[r2SCAN] low-density amorphous InGaZnO4 (4.75 g/cm³), Ga atom (with a share of the trapped electrons; neighbours O at 1.84, 1.89 and 1.92 Å; nearest metal In at 2.62 Å; 3.68 Å from the defect) at interstitial H (charge -1; as a hydroxyl; nearest metals Ga at 2.4 Å, Zn at 2.5 Å, In at 2.5 Å, Zn at 3.0 Å and In at 3.0 Å) (remark: such values missed their lab check; a learned potential made the glass; it may ionize in a larger cell; metals trap two of the electrons, and in HSE06 such forms are almost never as stable as charge +1): quadrupole coupling C_Q of ⁷¹Ga = 17.3 MHz, field-gradient asymmetry η = 0.43